First-principles data

## I-42d ZnGeAs2(110) on Cmcm Sr2Ta2O7(010)
r2SCAN+rVV10 results
work of interfacial separation: 0.685 J/m^2
minimum interfacial distance: 2.02 angstrom
interface dipole (ID): 1.43 eV

## hcp Lu (0001) on top of rhombohedral Al2O3 (0001)
r2SCAN+rVV10 with HSE06 band edges results
remark: this method failed a lab check: a barrier's change between two metals on one substrate
n-type SBH: 2.94 eV
p-type SBH: 5.25 eV

## trigonal SnSe2 (0001)/rhombohedral MoS2 (0001) stack
r2SCAN+rVV10 with HSE06 band edges results
valence band discontinuity ΔE_v (positive if higher in SnSe2): -0.604 eV
conduction band discontinuity ΔE_c (positive if higher in SnSe2): -0.746 eV

## orthorhombic InS (100)/cubic SrN2O6 (110) stack
r2SCAN+rVV10 with HSE06 band edges results
valence band discontinuity ΔE_v (positive if higher in InS): 2.90 eV
conduction band discontinuity ΔE_c (positive if higher in InS): -0.997 eV